DFT results

at 0 K, r²SCAN run on MoVNaO6 (space group P1) finished: maximum rij^S = 53.54 pm/V, constant-strain EO figure of merit n³r in the most favorable direction = 656.4 pm/V, maximum clamped n³r/ε (ε along the applied field) = 22.40 pm/V
HSE06 hybrid DFT run on GaAgSiTe4 (space group I-4) finished: computed band gap = 0.88 eV
HSE06 with spin-orbit coupling run on PdPtI8 (space group Pmmm) finished: Eg (HSE06+SOC) = 0.00 eV, signed inversion gap at the HSE06 level (positive if normal, negative if inverted) = 0.13 eV, topological gap (HSE06) = 0.00 eV
r2SCAN meta-GGA run on PtPbSe (space group R3) finished: net spin moment = 0.00 μ_B/atom
r²SCAN+rVV10, for the best-conducting or the mean polarisation run on PbThTe (space group I4/mmm), wavelength: 1550, thickness: 10 (remark: above a zero of ε1 at 1.44 eV that is too damped to count) finished: lowest plasmon energy (best-conducting or mean polarization) = 15.47 eV
r2SCAN meta-GGA run on Sr2In5Al (space group P4/mmm) finished: net spin moment = 0.00 μ_B/atom
r²SCAN+D4 run on Cd2SeCl2 (space group P-3m1) finished: cell volume per atom = 24.2 Å3/atom
r²SCAN+D4 run on NbI3 (space group P63/mcm) finished: maximum atomic magnetic moment μ_max = 1.15 μ_B, magnetic polarization J = 0.00 T